Simulation summary

DFT-r2SCAN run on amorphous InGaZnO₄ quenched at 270 K/ps, In atom (bonded to 6 O; 3.90 Å from the defect) at interstitial H (charge -1; as H on metal; nearest metals Ga at 1.7 Å, Zn at 1.8 Å, Zn at 2.6 Å, In at 3.0 Å and Ga at 3.1 Å) (remark: not checked against measurements; a learned potential made the glass; usually not the lowest form at this charge; without the cell's charged background, about 0.2 eV higher per unit of positive charge; with the core hole its sign may differ) finished: initial-state In 1s core-level shift (CLS) from the mean In binding energy in the defect-free film = -0.17 eV, In 1s binding energy shift without final-state effects, relative to the same atom in the absence of the defect = 0.06 eV
HSE06 ΔSCF on r²SCAN+rVV10 geometries run on hydroxyl-terminated α-Al₂O₃(0001) at a bridging OH coverage of 15.3 nm⁻², Ti atom (in Cl2Ti; bonded to 2 Cl, and to 3 O of the surface) of the adsorbed product of the step O-H* + O-TiCl3* → (O)2TiCl2* + HCl (earlier: TiCl4 binds at O-H and loses Cl as HCl), surface concentration Γ = 0.73 nm⁻² (remark: its lab check passed, but had no case like this; its calibration, in a metal, may not carry over; the product may have lower forms; less sure, as electrons probably drifted into a level that the hole pulls down; less sure for a transition metal in a compound) finished: Ti 2p3/2 core-level binding energy (CLBE, from the surface's pre-adsorption vacuum level, aligned to one measured peak) = 461.65 eV
DFT-HSE06 run on an O vacancy with added F near the interface of amorphous HfO2 on amorphous InGaZn4O7, 1.0 Å into the amorphous HfO2 from interface 1 (remark: one site in one model; the defect moves or rebonds away from this site; a lower structure may be missing; not checked against measurements) finished: detachment energy of fluorine as a free atom when the Fermi level lies at the valence band edge of amorphous InGaZn₄O₇ = 1.71 eV, energy released on binding a free F atom, with the Fermi level at mid-gap of amorphous InGaZn₄O₇ = 2.95 eV, energy required to remove the F atom to a free atom, with the Fermi level at the CBM of amorphous InGaZn₄O₇ = 4.19 eV
r²SCAN+rVV10 run on polar Hf₀.₅Zr₀.₅O₂ with Pca2_1 symmetry in bulk form, ordered alloy, at +1% biaxial strain in its (111) plane (remark: not checked against measurements) finished: spontaneous polarization normal to (111) (counted from cubic fluorite) = 29.9 μC/cm²